First-principles data

## Fr2CuCl5 in P4/mmm
DFT (r2SCAN) results
formation energy: -1.42 eV per atom

## In2AlAs2N in Imm2
r2SCAN+D4 results
theoretical electronic band gap: 0.00 eV

## SrCoO6I in P312, on the lattice of SrRhO6I
SevenNet-l3i5 (machine-learned potential) results
remark: without LO-TO splitting
maximum zone-center phonon frequency (no LO-TO splitting): 609 1/cm

## Rb2LiAlF6 in P-3m1
PET-MAD-S 1.6 (machine-learned potential) results
compression modulus: 31 GPa